diamond cubic silicon [Fd-3m, No. 227], Te_{Si}–O_{i} center, charge +1, spin 1/2, about Cs symmetry, nucleus: Si with 4 Si at 2.35 to 2.36 Å, 5.78 Å from the atom with the most spin, mean of 2 alike by DD-PBE0 on HSE06 geometries (remark: probably depends on the cell's size; the isotropic part lacks core polarization) => ²⁹Si a_iso -22.8 MHz, b(²⁹Si) (A∥ = a + 2b) -0.35 MHz
4H-silicon carbide, B substituting for Si next to vanadium substituting for Si, 4H polytype, charge -1, spin 1/2, on the hexagonal site of Si and the quasi-cubic site of Si, about C1 symmetry, nucleus: Si with 4 C at 1.85 to 1.89 Å, 3.11 Å from the atom with the most spin by DD-PBE0 on HSE06 geometries (remark: the isotropic part lacks core polarization) => ²⁹Si a_iso -36.2 MHz, b(²⁹Si) (A∥ = a + 2b) -1.98 MHz